Computed values

| Crystal | Space group | Case | Method | Remark | Result |
|---|---|---|---|---|---|
| CuScTe2 | R3m | - | HSE06 | - | highest principal lattice thermal conductivity at room temperature from the Peierls–Boltzmann equation with the HSE06 hybrid functional 4.04 W/m·K |
| V3Te2 | I4/mmm, No. 139 | (001)-oriented surface | r2SCAN+rVV10 | - | surface energy 0.23 J/m² |
| Zn3BeS4 | I-42m | - | r2SCANh | - | calculated direct gap Eg^dir 4.04 eV; ρ_calc 3.81 g/cm^3; ΔE vs. competing phases 13 meV per atom |
| Sc5Al3 | C2/m, No. 12 | (13-2)-oriented surface | r²SCAN | - | surface energy 1.32 J/m² |
| PrCu2Sn2 | I4/mmm, No. 139 | - | r2SCAN+rVV10 | 4f moments left out | net spin moment 0.00 μB/atom |
| ZnSnF4 | P-1 | (10-1) surface | r²SCAN | - | surface energy 0.35 J/m² |
| SrAl3Si | I4mm, No. 107 | - | r²SCAN | - | cell volume per atom 21.2 A^3/atom |
| Cu2Sb | P4/nmm | (001) surface | PBEsol | - | surface energy 0.58 J/m² |